compound; symmetry; case; method; remark; result
HfPd intermetallic; Cmcm; in the unit cell of HfAl; r²SCAN; -; "mean distance to the nearest neighbour 2.745 Å; mean distance from the Pd site to its 11 nearest neighbours 2.914 Å"
FeSbSe4; -; sheet; GGA-PBE; not the ground state; "mean distance to the nearest neighbour 2.502 Å; height between the outermost atoms 3.302 Å; lattice constant a 3.568 Å; lattice constant b 6.474 Å; mean distance from the Sb site to its 6 nearest neighbours 2.817 Å"
BaSnO2 (barium tin oxide); Pma2; in the unit cell of PbSnO2; rev-vdW-DF2; -; "mean distance to the nearest neighbour 2.184 Å; mean distance from the Ba site to its 4 nearest neighbours 2.677 Å"
HfZr2TiN4 (hafnium zirconium titanium nitride); Pmm2; +1.5% axial strain along [100] at fixed cross-section; GGA-PBE; -; "mean distance to the nearest neighbour 2.234 Å; shortest distance from Ti to its first shell of neighbours 2.206 Å; longest distance from Ti to its first shell of neighbours 2.258 Å"
CdCuV2O7 (cadmium copper vanadium oxide); C2; -; DFT-LDA; doubtful; "mean distance to the nearest neighbour 1.752 Å; lattice constant a 6.427 Å; lattice constant b 8.553 Å; lattice constant c 4.899 Å; mean distance from the Cu site to its 6 nearest neighbours 2.042 Å"
V3CrO8 (vanadium chromium oxide); Cmmm; +1.5% biaxial (001) strain at constant perpendicular cell length; GGA-PBEsol; -; "mean distance to the nearest neighbour 1.895 Å; shortest distance from Cr to its first shell of neighbours 1.936 Å; longest distance from Cr to its first shell of neighbours 1.951 Å"
K2In2IClBr2; P4mm; in the unit cell of Tl2In2IClBr2; GGA-PBE; -; "mean distance to the nearest neighbour 3.271 Å; mean distance from the K site to its 2 nearest neighbours 3.146 Å"
ordered Sn0.375Ge0.625; P3m1; +1% biaxial (0001) strain at constant perpendicular cell length; GGA-PBEsol; -; "mean distance to the nearest neighbour 2.559 Å; shortest distance from Ge to its first shell of neighbours 2.468 Å; longest distance from Ge to its first shell of neighbours 2.643 Å"
Cd3STe2; Cm; +2.4% biaxial strain in the (001) plane, other dimensions held; r²SCAN; -; "mean distance to the nearest neighbour 2.706 Å; shortest distance from S to its first shell of neighbours 2.588 Å; longest distance from S to its first shell of neighbours 2.694 Å"
CoPdSi2 (cobalt palladium silicide); P21; +3% axial strain along [010] at fixed cross-section; GGA-PBEsol; -; "mean distance to the nearest neighbour 2.392 Å; shortest distance from Si to its first shell of neighbours 2.367 Å; longest distance from Si to its first shell of neighbours 2.990 Å"
alpha-SnCN2H5I3; Amm2; +3% axial strain along [010] at fixed cross-section; r²SCAN; -; "mean distance to the nearest neighbour 1.692 Å; shortest distance from Sn to its first shell of neighbours 2.964 Å; longest distance from Sn to its first shell of neighbours 3.905 Å"
ordered CoGe0.25Si0.75; P21; applied [100]–[010] shear of +6.75%; GGA-PBEsol; -; "mean distance to the nearest neighbour 2.290 Å; shortest distance from Ge to its first shell of neighbours 2.302 Å; longest distance from Ge to its first shell of neighbours 2.848 Å"